{"formula": "PbTiO4", "sg": "Cmmm", "case": "-1.2% equibiaxial strain in (001)", "xc": "LDA", "longest distance from Ti to its first shell of neighbours [Å]": 1.980, "strain normal to the (001) plane [%]": 0.937}
{"formula": "Hf3ZrTi2N6", "sg": "Pm", "case": "-0.75% equibiaxial strain in (001)", "xc": "PBE", "longest distance from Ti to its first shell of neighbours [Å]": 2.244, "strain normal to the (001) plane [%]": 0.595}
{"formula": "ordered TiSi0.625Ge0.375", "sg": "P2/m", "case": "+4.5% equibiaxial strain in (001)", "xc": "PBEsol", "remark": "doubtful", "longest distance from Ti to its first shell of neighbours [Å]": 3.243}
{"formula": "ordered Zr0.5Ti0.5N", "sg": "C2/m", "case": "uniaxially strained by -4.5% along [001]", "xc": "r²SCAN", "longest distance from Ti to its first shell of neighbours [Å]": 2.238, "mean transverse strain [%]": 1.234}
{"formula": "Ti4S7Te", "sg": "Pm", "case": "-1% biaxial strain in the (001) plane", "xc": "PBE+D3(BJ)", "longest distance from Ti to its first shell of neighbours [Å]": 2.462, "strain normal to the (001) plane [%]": 0.852}
{"formula": "ZrTiSn2Te8", "sg": "P2/m", "case": "-0.8% equibiaxial strain in (100)", "xc": "PBE+D3(BJ)", "longest distance from Ti to its first shell of neighbours [Å]": 2.772, "strain normal to the (100) plane [%]": 0.573}
{"formula": "ordered Hf0.5Ti0.5O2", "sg": "C2/m", "case": "uniaxially strained by +1.5% along [010]", "xc": "PBEsol", "longest distance from Ti to its first shell of neighbours [Å]": 2.169, "mean transverse strain [%]": -0.443}
{"formula": "BaPbTi2O6", "sg": "Imm2", "case": "-1% equibiaxial strain in (001)", "xc": "PBE", "longest distance from Ti to its first shell of neighbours [Å]": 1.995, "strain normal to the (001) plane [%]": 0.635}
{"formula": "ordered Ti5Ge2.5Si0.5", "sg": "Amm2", "case": "+1% equibiaxial strain in (100)", "xc": "PBEsol", "longest distance from Ti to its first shell of neighbours [Å]": 3.313, "strain normal to the (100) plane [%]": -0.377}
{"formula": "NbTiSiGe", "sg": "Pmmm", "xc": "PBE", "longest distance from Ti to its first shell of neighbours [Å]": 2.993}
{"formula": "TiCoNi2Al2", "sg": "Amm2", "case": "+1.6% uniaxial strain along [010]", "xc": "r²SCAN", "longest distance from Ti to its first shell of neighbours [Å]": 3.061, "mean transverse strain [%]": -0.513}
{"formula": "ordered Hf0.5Ti0.5Si", "sg": "P2_1/m", "case": "-1.6% equibiaxial strain in (001)", "xc": "PBEsol", "longest distance from Ti to its first shell of neighbours [Å]": 2.819, "strain normal to the (001) plane [%]": 1.465}
{"formula": "TiSi", "sg": "Cmmm", "case": "+1% biaxial strain in the (001) plane", "xc": "PBE", "longest distance from Ti to its first shell of neighbours [Å]": 2.836, "strain normal to the (001) plane [%]": -0.782}
{"formula": "Ti2GeSi3", "sg": "P2/c", "case": "-2% biaxial strain in the (001) plane", "xc": "PBEsol", "longest distance from Ti to its first shell of neighbours [Å]": 3.208, "strain normal to the (001) plane [%]": 0.502}
{"formula": "SrPbHfTiO6", "sg": "Pmmm", "case": "+3% equibiaxial strain in (001)", "xc": "PBEsol", "longest distance from Ti to its first shell of neighbours [Å]": 2.076, "strain normal to the (001) plane [%]": -2.115}
{"formula": "Hf2Zr2TiN5", "sg": "Immm", "case": "-1% equibiaxial strain in (010)", "xc": "PBEsol", "longest distance from Ti to its first shell of neighbours [Å]": 2.247, "strain normal to the (010) plane [%]": 0.427}